First-principles data

Li16Fe8CrB7O32 (P1, triclinic)
functional: r2SCAN+U
largest site-resolved magnetic moment: 3.77 μ_B
saturation magnetization: 0.00 T

KCdCl3 (Pnma, orthorhombic)
functional: HSE06+D3
magnetic moment per atom: 0.00 μB per atom

ThNi2In (Pmma, orthorhombic)
functional: r2SCAN
bulk elastic modulus: 104 GPa

Fe2Al (P-3m1)
functional: r2SCAN
shear modulus G: 83 GPa
tensile modulus: 212 GPa